{"formula": "a free-standing (0001) film of 2 cation layers cut from wurtzite (P63mc) GaN", "case": "2×2 cell, with 3 × (F⁻ added on the positive face and H⁺ added on the negative face) per 35 Å² cell", "xc": "r2SCAN+rVV10", "remark": "not checked against measurements", "σ_surf along the 6.37 Å cell vector (tension-positive convention) [N/m]": 0.90, "surface stress in the in-plane direction orthogonal to the 6.37 Å edge of the surface cell (positive values tensile) [N/m]": 0.90, "absolute value of the shear surface stress τ_xy with x parallel to the 6.37 Å lattice vector [N/m]": 0.00}